| formula | space group | functional | mean atomic volume [Å³/atom] |
|---|---|---|---|
| ZrIrCu | Cmcm | MACE-MPA-0 (machine-learned potential) | 16.8 |
| TaNb$_{2}$WS$_{8}$ | Imm2 | rev-vdW-DF2 | 19.1 |
| SbAgSe$_{2}$ | R-3m | DFT (r2SCAN) | 23.9 |
| WMo$_{8}$ | I4/mmm | EAM (force field) | 15.7 |